Computed values

Q: What does HSE06 give for Cd4ZnBeSe6 [Cm, No. 8]?
A: The lowest ω_opt(Γ) (< 0 if imaginary) is 43.23 1/cm.

Task: estimate the PET-OMat-S (machine-learned potential) result for Bi2Mg2NaRb [P4mm, No. 99].
Answer: lowest ω_opt(Γ) (< 0 if imaginary) 46.63 1/cm, Tr(κL)/3 at 300 K 1.087 W/m·K, phonon thermal conductivity κph in the plane normal to c at 300 K 1.474 W/m·K, c-axis lattice thermal conductivity at 300 K 0.311 W/m·K and isotopically pure lattice thermal conductivity κ_pure at 300 K, averaged over x, y and z 1.092 W/m·K

Task: estimate the PBEsol result for InAl3Sb4 [Amm2].
Answer: lowest ω_opt(Γ) (< 0 if imaginary) 34.51 1/cm, Tr(κL)/3 at 300 K 15.91 W/m·K and isotopically pure lattice thermal conductivity κ_pure at 300 K, averaged over x, y and z 16.07 W/m·K

Task: estimate the rev-vdW-DF2 result for 1T-palladium diselenide [P-3m1, No. 164].
Answer: lowest ω_opt(Γ) (< 0 if imaginary) 119.1 1/cm